C₂F₆ (C2/m, no. 12) by the Bethe-Salpeter equation for an X-ray absorption spectrum (on r2SCAN's bands) => Bethe–Salpeter C 1s photoabsorption cross section at the lowest-energy peak 17.8 Mb
AlSiCN (P3m1, no. 156) by the Bethe-Salpeter equation for an X-ray absorption spectrum (on r2SCAN's bands) => Bethe–Salpeter C 1s photoabsorption cross section at the lowest-energy peak 2.50 Mb
B4C (Cm) by the Bethe-Salpeter equation for an X-ray absorption spectrum (on r2SCAN's bands) (remark: at one of C's 3 sites) => Bethe–Salpeter C 1s photoabsorption cross section at the lowest-energy peak 4.50 Mb